formula; case; theory; remark; result
gaseous MoO2Br; name: bromodioxomolybdenum; G0W0@ωB97X-D3(BJ)//ωB97X-D3(BJ); not checked against measurements; "binding energy of occupied level 7 (counted from the highest, with levels of like energy grouped) 13.7 eV; binding energy of occupied level 8 (counted from the highest, with levels of like energy grouped) 14.1 eV; binding energy of occupied level 9 (counted from the highest, with levels of like energy grouped) 14.3 eV; binding energy of occupied level 10 (counted from the highest, with levels of like energy grouped) 14.8 eV; binding energy of occupied level 11 (counted from the highest, with levels of like energy grouped) 15.1 eV; binding energy of occupied level 12 (counted from the highest, with levels of like energy grouped) 24.5 eV"
gaseous OsBr; name: osmium monobromide; G0W0@ωB97X-D3(BJ)//ωB97X-D3(BJ); not checked against measurements; "binding energy of occupied level 7 (counted from the highest, with levels of like energy grouped) 10.9 eV; binding energy of occupied level 8 (counted from the highest, with levels of like energy grouped) 12.0 eV; binding energy of occupied level 9 (counted from the highest, with levels of like energy grouped) 12.5 eV; binding energy of occupied level 10 (counted from the highest, with levels of like energy grouped) 13.0 eV; binding energy of occupied level 11 (counted from the highest, with levels of like energy grouped) 23.9 eV"
gaseous SiI(NMe2); name: (dimethylamido)iodosilicon; G0W0@ωB97X-D3(BJ)//ωB97X-D3(BJ); -; "binding energy of occupied level 7 (counted from the highest, with levels of like energy grouped) 14.5 eV; binding energy of occupied level 8 (counted from the highest, with levels of like energy grouped) 14.5 eV; binding energy of occupied level 9 (counted from the highest, with levels of like energy grouped) 15.9 eV; binding energy of occupied level 10 (counted from the highest, with levels of like energy grouped) 16.2 eV; binding energy of occupied level 11 (counted from the highest, with levels of like energy grouped) 17.3 eV"
gaseous Ti(NMe2)(OH)3; name: (dimethylamido)trihydroxotitanium; G0W0@ωB97X-D3(BJ)//ωB97X-D3(BJ); not checked against measurements; "binding energy of occupied level 7 (counted from the highest, with levels of like energy grouped) 12.3 eV; binding energy of occupied level 8 (counted from the highest, with levels of like energy grouped) 13.2 eV; binding energy of occupied level 9 (counted from the highest, with levels of like energy grouped) 13.9 eV; binding energy of occupied level 10 (counted from the highest, with levels of like energy grouped) 15.2 eV; binding energy of occupied level 11 (counted from the highest, with levels of like energy grouped) 15.5 eV; binding energy of occupied level 12 (counted from the highest, with levels of like energy grouped) 15.7 eV"
gaseous Ir(C2H4)2; name: bis(ethylene)iridium; G0W0@ωB97X-D3(BJ)//ωB97X-D3(BJ); not checked against measurements; "binding energy of occupied level 7 (counted from the highest, with levels of like energy grouped) 9.3 eV; binding energy of occupied level 8 (counted from the highest, with levels of like energy grouped) 10.3 eV; binding energy of occupied level 9 (counted from the highest, with levels of like energy grouped) 12.1 eV; binding energy of occupied level 10 (counted from the highest, with levels of like energy grouped) 12.9 eV; binding energy of occupied level 11 (counted from the highest, with levels of like energy grouped) 14.5 eV; binding energy of occupied level 12 (counted from the highest, with levels of like energy grouped) 15.2 eV"
gaseous C6H5Br; name: bromobenzene; G0W0@ωB97X-D3(BJ)//ωB97X-D3(BJ); -; "binding energy of occupied level 7 (counted from the highest, with levels of like energy grouped) 13.3 eV; binding energy of occupied level 8 (counted from the highest, with levels of like energy grouped) 14.4 eV; binding energy of occupied level 9 (counted from the highest, with levels of like energy grouped) 15.0 eV; binding energy of occupied level 10 (counted from the highest, with levels of like energy grouped) 15.6 eV; binding energy of occupied level 11 (counted from the highest, with levels of like energy grouped) 15.9 eV; binding energy of occupied level 12 (counted from the highest, with levels of like energy grouped) 17.6 eV"
gaseous SiF2(NiPr2); name: (diisopropylamido)difluorosilicon; G0W0@ωB97X-D3(BJ)//ωB97X-D3(BJ); not checked against measurements; "binding energy of occupied level 7 (counted from the highest, with levels of like energy grouped) 13.8 eV; binding energy of occupied level 8 (counted from the highest, with levels of like energy grouped) 13.9 eV; binding energy of occupied level 9 (counted from the highest, with levels of like energy grouped) 14.5 eV; binding energy of occupied level 10 (counted from the highest, with levels of like energy grouped) 14.5 eV; binding energy of occupied level 11 (counted from the highest, with levels of like energy grouped) 14.9 eV; binding energy of occupied level 12 (counted from the highest, with levels of like energy grouped) 15.1 eV"
gaseous V(NMe2)4; name: tetrakis(dimethylamido)vanadium; G0W0@ωB97X-D3(BJ)//ωB97X-D3(BJ); not checked against measurements; "binding energy of occupied level 7 (counted from the highest, with levels of like energy grouped) 11.3 eV; binding energy of occupied level 8 (counted from the highest, with levels of like energy grouped) 12.7 eV; binding energy of occupied level 9 (counted from the highest, with levels of like energy grouped) 13.5 eV; binding energy of occupied level 10 (counted from the highest, with levels of like energy grouped) 14.6 eV; binding energy of occupied level 11 (counted from the highest, with levels of like energy grouped) 14.9 eV; binding energy of occupied level 12 (counted from the highest, with levels of like energy grouped) 14.9 eV"
gaseous Ti(SH)4; name: tetrakis(sulfanyl)titanium; G0W0@ωB97X-D3(BJ)//ωB97X-D3(BJ); not checked against measurements; "binding energy of occupied level 7 (counted from the highest, with levels of like energy grouped) 22.1 eV; binding energy of occupied level 8 (counted from the highest, with levels of like energy grouped) 22.6 eV"
gaseous V(NtBu)H3; name: (tert-butylimido)trihydridovanadium; G0W0@ωB97X-D3(BJ)//ωB97X-D3(BJ); not checked against measurements; "binding energy of occupied level 7 (counted from the highest, with levels of like energy grouped) 14.2 eV; binding energy of occupied level 8 (counted from the highest, with levels of like energy grouped) 15.6 eV; binding energy of occupied level 9 (counted from the highest, with levels of like energy grouped) 15.8 eV; binding energy of occupied level 10 (counted from the highest, with levels of like energy grouped) 18.0 eV; binding energy of occupied level 11 (counted from the highest, with levels of like energy grouped) 22.7 eV; binding energy of occupied level 12 (counted from the highest, with levels of like energy grouped) 23.3 eV"
gaseous BCl2; name: boron dichloride; G0W0@ωB97X-D3(BJ)//ωB97X-D3(BJ); not checked against measurements; "binding energy of occupied level 7 (counted from the highest, with levels of like energy grouped) 15.2 eV; binding energy of occupied level 8 (counted from the highest, with levels of like energy grouped) 15.5 eV; binding energy of occupied level 9 (counted from the highest, with levels of like energy grouped) 17.2 eV; binding energy of occupied level 10 (counted from the highest, with levels of like energy grouped) 17.7 eV; binding energy of occupied level 11 (counted from the highest, with levels of like energy grouped) 26.1 eV; binding energy of occupied level 12 (counted from the highest, with levels of like energy grouped) 27.0 eV"
gaseous MeNHNH2; name: methylhydrazine; G0W0@ωB97X-D3(BJ)//ωB97X-D3(BJ); -; binding energy of occupied level 7 (counted from the highest, with levels of like energy grouped) 17.4 eV